Calculated properties

When rhodium (111) surface, bare before adsorption, with 24.1 × 10¹⁴ O atoms/cm² adsorbed (periodic surface cell, 0.75 nm² in area) is calculated with r2SCAN+rVV10 (remark: a rebuilt layer, which a real surface needn't reach; from a provisional projection; r2SCAN+rVV10's magnetism here may be an artefact), the average ICOHP of the intact Rh–Rh back bonds before surface modification, for a lifted surface Rh that binds 4 added O is -1.31 eV and the ICOHP averaged over the remaining back bonds to Rh after the modification step, for a lifted surface Rh bonded to 4 of the added O atoms is -0.79 eV.